r2SCAN meta-GGA run on ZrSi2 (Cmcm), C49 structure, axes c < a < b, in shear on (010) along [001], other stresses relaxed finished: length of the most stretched Zr–Si bond at 15.8% shear strain = 3.139 Å, length of the most stretched Zr–Si bond at 17.5% shear strain = 3.231 Å, length of the most stretched Zr–Si bond at 19.2% shear strain = 3.352 Å, length of the most stretched Zr–Si bond at 21% shear strain = 3.492 Å